Simulation summary

At the DFT (r2SCAN) level, bromine on the oxygen site (BrO) in monoclinic HfO$_2$ (O sublattice position coordinated by 3 Hf atoms, mean separation 2.08 Å, total spin magnetization 0 μB (charge state +1), 1 μB (charge state 0)) (remark: such energies were too low in their lab check) shows an E$_{opt}$ (vertical), electron photoionization to the conduction band from charge 0 of 1.00 eV.